Simulation summary

PET-OMAD-S (machine-learned potential) run on cubic MgCaScIn in F-43m finished: formation energy = -0.28 eV per atom
DD-r²SCANH run on monoclinic NaInSe2 in C2, using the NaInS2 cell parameters finished: computed smallest direct gap = 2.690 eV
vdW-DF3-opt2 run on delta-tungsten carbide, +4.5% shear, axes [0001] and [11-20] finished: density of states within about 0.2 eV of the Fermi level = 0.155 states/eV per atom, mean Fermi velocity = 5.266 10⁵ m/s, energy relative to the unstrained cell = 20.37 meV/atom, shear stress = 13.80 GPa
evGW0@r²SCAN run on trigonal ordered Mg0.25Hg0.5Zn0.25Te in P3m1 finished: computed smallest direct gap = 0.883 eV
SevenNet-0 (machine-learned potential) run on monoclinic MgSnP2O8 in C2/m finished: bulk modulus = 72 GPa
HSE12s run on L12 titanium trialuminide (remark: without LO-TO splitting) finished: highest zone-center phonon = 357 cm⁻¹
GGA-PBEsol run on hexagonal lithium antimonide finished: lattice constant a = 4.637 Å, lattice constant c = 8.249 Å, density = 3.082 g/cm³, mean distance to the nearest neighbour = 2.678 Å; vs experiment: a = 4.7, c = 8.31 Å (Na3As type), density 2.96 g/cm³ (α, Na3As type, high-temperature modification)
MACE-MPA-0 (machine-learned potential) run on orthorhombic zirconium diselenide in Pbca finished: volume = 23.1 Å³ per atom